Simulation summary

[harmonic transition-state theory on RPBE//rev-vdW-DF2] decomposition of surface-bound CH₃CH₂I to surface-bound C₂H₅ and I on Mo(110) with 10.7 coadsorbed CO per nm², 1.12 nm² cell: log10 of the reverse rate constant in s⁻¹ at 300 °C, per site at unit coverages = 4.9, log10 of the reactive sticking probability at 300 °C, assuming no blocking by the layer = -28.0
[r2SCAN] aluminum diffusion in bulk face-centered cubic iridium (remark: this method missed its lab check): Al_Ir–V_Ir pair migration barrier = 2.50 eV
[ωB97M-V//r²SCAN+rVV10] Zr(NEtMe)4 adsorbed on 4H-SiC(0001), with one H on each top Si atom, coverage 0.64 per nm², intact (remark: not checked against measurements): adsorption energy E_ads (negative = exothermic) = -0.77 eV
[rev-vdW-DF2] Ta_4 cluster supported on a MoSe₂ monolayer, unreacted with the surface (remark: the same calculation in r2SCAN+rVV10 missed its lab check; rests on an intact structure that is metastable against reacting with the surface; the flat form isn't level): total energy difference, heaped or upright configuration minus flat-lying configuration = -0.88 eV
[transition-state theory on r²SCAN+rVV10] lone Ir adatom on 3% biaxially compressed Cu(110) (remark: not checked against measurements; the adatom is metastable, as it's lower once it enters or rearranges the surface; the adatom is partly embedded, or the surface buckles under it; the prefactor is assumed, and may be tenfold off): exchange frequency per pathway with a surface atom at 25 °C = 5e+10 s⁻¹, exchange frequency per pathway with a surface atom at 100 °C = 1.2e+11 s⁻¹
[HSE06 ΔSCF] Al₂O₃/4H-SiC(0001), Al atom (bonded to 2 O at 1.74 to 1.78 Å and 1 C at 1.90 Å; 2.9 Å from the defect's centre; 0.4 Å into the amorphous Al2O3 from the interface at the C face (000-1) of 4H-SiC) at an O vacancy (charge +2; 1.8 Å into the amorphous Al2O3 from the interface at the C face (000-1) of 4H-SiC) in a stack (remark: atoms' shifts narrowly missed their lab check; one small model of the interface; includes a wider rearrangement of the stack; atoms move off their sites; the frozen core made Al's shifts 12% off in test molecules): Al 2p core-level shift relative to the same atom in the defect-free structure = 0.96 eV
[PBEsol] Si(100)-(2×1):H,NH₂ (one of each per dimer, NH₂ at the same end of every dimer in a row), band of the Si-N stretch of NH bonded to Mo and Si (mixed with the Mo-N stretch of NH bonded to Mo and Si; the lower in wavenumber of 2 such; one mode per cell) at the reacting site after the step N-H* + MoO2Cl2 → N-MoO2Cl* + HCl, 1.2 nm² cell (remark: the product may have lower forms): d_avg of the bonds involved in the stretching mode = 1.779 Å
[r2SCAN] amorphous In-Ga-Zn-O (In:Ga:Zn = 3:1:1), Ga atom (bonded to 6 O; 3.08 Å from the defect) at interstitial H (charge -1; as a hydroxyl; nearest metals Ga at 2.5 Å, In at 2.7 Å, Ga at 2.7 Å, In at 2.9 Å and Ga at 3.1 Å) (remark: such values missed their lab check; a learned potential made the glass; it may ionize in a larger cell; metals trap two of the electrons, and in HSE06 such forms are almost never as stable as charge +1; includes a lasting rearrangement of the glass): ⁷¹Ga C_Q = 10.0 MHz, η_Q = 0.40
[r2SCAN] wurtzite AlN (P63mc), O on N's site next to Sc on Al's site, charge -1: average Bader charge of 2 Al atoms 2.2 Å from the defect center = 2.40 e, net atomic charge from Bader analysis for one Al atom 2.4 Å from the center of the defect = 1.35 e, net atomic charge from Bader analysis for one N atom 2.5 Å from the center of the defect = -2.29 e, net atomic charge from Bader analysis for one Al atom 2.5 Å from the center of the defect = 2.42 e, average Bader charge of 2 N atoms 2.9 Å from the defect center = -2.27 e, average Bader charge of 2 N atoms 3.1 Å from the defect center = -2.38 e
[r2SCAN] rock salt ZnO with Ti on 4.17% of the cation sites and compensating vacancies on 4.17% of the cation sites, stress-free, one quasi-random Zn44Ti2O48 cell (remark: the same calculation in r2SCAN+rVV10 missed its lab check): total energy difference with respect to the wurtzite phase = 144.5 meV per formula unit
[binary-encounter-Bethe (BEB) theory on G0W0 levels//ωB97X-D3(BJ)] gaseous Y(OH)(OEt)2, name: diethoxo(hydroxo)yttrium (remark: not checked against measurements): 70 eV total electron ionisation (EI) cross-section = 22.6 Å², 100 eV total electron ionisation (EI) cross-section = 22.3 Å², 200 eV total electron ionisation (EI) cross-section = 18.1 Å², 500 eV total electron ionisation (EI) cross-section = 10.8 Å², 1000 eV total electron ionisation (EI) cross-section = 6.61 Å²
[r²SCAN+rVV10] rearranged form of bare C54-TiSi₂(001), after adsorbing 7.7 N per nm², 1.57 nm² cell (remark: a rebuilt layer, which a real surface needn't reach): back bonds broken per computational cell = 21
[r²SCAN on r²SCAN+rVV10 geometries] hydroxylated monoclinic HfO₂(1̄11) surface (2.3 terminal OH/nm², 2.3 bridging OH/nm²), surface O atom (bonded to H and Hf, and to Si of the adsorbate; 0.2 Å above the adsorbate-free surface's top heavy atom) beside intact adsorbed SiF2, coverage 0.76 per nm²: O Bader charge (ground state) = -1.46 e, net Bader charge of the core-ionized oxygen atom, core-hole charge included = -0.89 e
[HSE06] Al₂O₃ on (0001)-oriented GaN, Ga atom (bonded to 2 O at 1.90 to 2.04 Å and 2 N at 1.92 to 1.93 Å; bonded to the added O; 0.8 Å into the GaN from the interface at the Ga face (0001) of GaN) at an N vacancy with added O (charge +1; 1.5 Å into the GaN from the interface at the Ga face (0001) of GaN) in a stack (remark: one small model of the interface; the glass has partly ordered): IAO-derived net atomic charge q(Ga) in the ground state = 1.00 e
[r²SCAN+rVV10] MgCl2(10-14), ligand transfer Cl* + SiI(CH3)3 → I* + SiCl(CH3)3, which hands I to a top Mg atom (originally bonded to 5 Cl), 1.56 nm² cell (remark: not checked against measurements): E_ads before reaction (negative = bound) = -0.63 eV, ΔE (separated reactants → separated products) = -0.01 eV, reaction energy from the separated reactants to the adsorbed products, before desorption = 0.00 eV
[r2SCAN] tetragonal MoSi₂ (I4/mmm, tetragonal), chlorine interstitial (Clᵢ), under 1 bar of Cl2, if no compound forms (remark: not checked against measurements): log10 of the chlorine solubility (atoms per host atom) at 100 °C = -116.5, log10 of the chlorine solubility (atoms per host atom) at 400 °C = -66.4, log10 of the chlorine solubility (atoms per host atom) at 800 °C = -43.1